Simulation summary

With PET-MAD-S 1.6 (machine-learned potential), we obtain for RaCoN3 (space group C2/m) a volume of 19.3 Å³/atom.